Crystal & Functional & Remark & Dissociation energy at 0 K [eV] \\
\hline
gas-phase dissociation SnCp⁻ (rearranged) → Sn⁻ + Cp & ωB97M-V//ωB97X-D3(BJ) & not checked against measurements & 2.01 \\